the reaction IrO(MeCp)* → IrO* + (MeCp)* on Ir(100)
functional: harmonic transition-state theory on RPBE//rev-vdW-DF2
remark: an adsorbate's ring lies on the surface, and has nearly left its metal
base-10 logarithm of the forward reaction rate constant in s⁻¹ at 200 °C: 10.4
base-10 logarithm of the forward reaction rate constant in s⁻¹ at 300 °C: 10.8
base-10 logarithm of the forward reaction rate constant in s⁻¹ at 400 °C: 11.1

dissociation of adsorbed CHC into adsorbed C2 and H on Rh(100)
functional: harmonic transition-state theory on RPBE//rev-vdW-DF2
base-10 logarithm of the forward reaction rate constant in s⁻¹ at 200 °C: -2.1
base-10 logarithm of the forward reaction rate constant in s⁻¹ at 300 °C: 0.6
base-10 logarithm of the forward reaction rate constant in s⁻¹ at 400 °C: 2.5
log10 of the reverse reaction rate per site in s⁻¹ at unit coverages and 300 °C: 7.0